Compound	Symmetry	System	Functional	Remark	Result
ordered TiS$_{1.5}$Se$_{0.5}$	P3m1	(0001)-plane biaxial strain: +0.75%	rev-vdW-DF2	doubtful	electronic density of states near the Fermi level (within about 0.2 eV) 0.196 states/eV per atom
GeSc$_{2}$Se$_{2}$Te$_{2}$	R3m	-	rev-vdW-DF2	doubtful	electronic density of states near the Fermi level (within about 0.2 eV) 0.137 states/eV per atom
Pt2Si	I4/mmm	-	r2SCAN	-	electronic density of states near the Fermi level (within about 0.2 eV) 0.238 states/eV per atom; mean Fermi speed 11.10 10⁵ m/s
HfNb$_{2}$O$_{6}$	P$\bar{3}$m1	-	RPBE	doubtful	electronic density of states near the Fermi level (within about 0.2 eV) 0.254 states/eV per atom
AlFe$_{3}$Ni$_{3}$Sb	Amm2	(001)-plane biaxial strain: -0.75%	AM05	-	electronic density of states near the Fermi level (within about 0.2 eV) 0.802 states/eV per atom; spin polarisation of the electronic states near the Fermi level -29.23 %; maximum atom-resolved spin moment 1.968 Bohr magnetons
NiPt$_{3}$Se$_{4}$	R3m	at the lattice parameters of Pt$_{3}$NiTe$_{4}$	PBE	-	electronic density of states near the Fermi level (within about 0.2 eV) 0.636 states/eV per atom
WReS4	-	isolated sheet	PBE	-	electronic density of states near the Fermi level (within about 0.2 eV) 0.529 states/eV per atom
WAl3N4	P2/m	-	PBE	-	electronic density of states near the Fermi level (within about 0.2 eV) 0.266 states/eV per atom
MnFeNi6	Fm-3m	-	PBE	-	electronic density of states near the Fermi level (within about 0.2 eV) 0.739 states/eV per atom; spin polarisation of the electronic states near the Fermi level -39.11 %; Voigt–Reuss–Hill shear modulus 98.22 GPa; Young's modulus (Voigt–Reuss–Hill average) 250.9 GPa; second-order elastic constant C$_{11}$ 269.6 GPa; second-order elastic constant C$_{12}$ 146.7 GPa
B2 CuTi	-	-	PBE	-	electronic density of states near the Fermi level (within about 0.2 eV) 1.860 states/eV per atom; mean Fermi speed 2.022 10⁵ m/s
BiCaFeO$_{6}$Pb	F$\bar{4}$3m	-	AM05+U	doubtful	electronic density of states near the Fermi level (within about 0.2 eV) 0.221 states/eV per atom; spin polarisation of the electronic states near the Fermi level 20.45 %
ordered W$_{0.5}$Mo$_{0.5}$N	P6$_{3}$/mmc	-1.5% uniaxial strain parallel to [0001]	r2SCAN	-	electronic density of states near the Fermi level (within about 0.2 eV) 0.326 states/eV per atom
AsCoINi	P3m1	at the lattice parameters of CoNiPI	PBEsol	-	electronic density of states near the Fermi level (within about 0.2 eV) 0.923 states/eV per atom; mean Fermi speed 2.991 10⁵ m/s
TaWMo2	P2/m	+2% biaxial strain in the (001) plane	PBE	-	electronic density of states near the Fermi level (within about 0.2 eV) 0.436 states/eV per atom; mean Fermi speed 7.120 10⁵ m/s; strain-induced change in total energy 16.01 meV atom⁻¹; average in-plane normal stress (+ tensile, − compressive) 7.798 GPa
ZnSnS2	P4mm	at 1 GPa	rev-vdW-DF2	doubtful	electronic density of states near the Fermi level (within about 0.2 eV) 0.194 states/eV per atom
CrN$_{2}$W	Pmm2	[010]–[001] shear strain: +4.5%	PBEsol	doubtful	electronic density of states near the Fermi level (within about 0.2 eV) 0.615 states/eV per atom; mean Fermi speed 3.392 10⁵ m/s; strain-induced change in total energy 13.99 meV atom⁻¹; shearing stress 10.99 GPa
InSn$_{5}$	F222	(001)-plane biaxial strain: +1%	LDA	-	electronic density of states near the Fermi level (within about 0.2 eV) 0.516 states/eV per atom
NiAs-type molybdenum mononitride	-	-	PBEsol	-	electronic density of states near the Fermi level (within about 0.2 eV) 0.464 states/eV per atom; mean Fermi speed 6.987 10⁵ m/s
LiPt$_{2}$	Fd$\bar{3}$m	-	vdW-DF	doubtful	electronic density of states near the Fermi level (within about 0.2 eV) 0.393 states/eV per atom
Ag$_{8}$RbY	C2/m	-	PBE	-	electronic density of states near the Fermi level (within about 0.2 eV) 0.329 states/eV per atom
SnSi3Ge4	P3m1	+4.5% shear strain between [0001] and [1-100]	optB88-vdW	-	electronic density of states near the Fermi level (within about 0.2 eV) 0.099 states/eV per atom
ClLiNNb	P$\bar{6}$m2	(0001)-plane biaxial strain: +1.6%	PBE+D3(BJ)	-	electronic density of states near the Fermi level (within about 0.2 eV) 0.556 states/eV per atom; strain-induced change in total energy 6.981 meV atom⁻¹; average in-plane normal stress (+ tensile, − compressive) 5.337 GPa
MoTa	Pm$\bar{3}$m	[001]–[110] shear strain: +1.8%	PBE	-	electronic density of states near the Fermi level (within about 0.2 eV) 0.624 states/eV per atom; mean Fermi speed 7.575 10⁵ m/s; strain-induced change in total energy 0.701 meV atom⁻¹; shearing stress 0.958 GPa
CGeSn$_{6}$	Pm	-	LDA	-	electronic density of states near the Fermi level (within about 0.2 eV) 0.222 states/eV per atom; Voigt–Reuss–Hill shear modulus 26.12 GPa; Young's modulus (Voigt–Reuss–Hill average) 67.66 GPa